When a complex of germanium on the aluminum site and a nitrogen interstitial in AlN (q = +1, point group Cs) is calculated with r²SCAN, the bond length N-N (at the defect) is 1.354 Å and the net spin moment is 1 μB.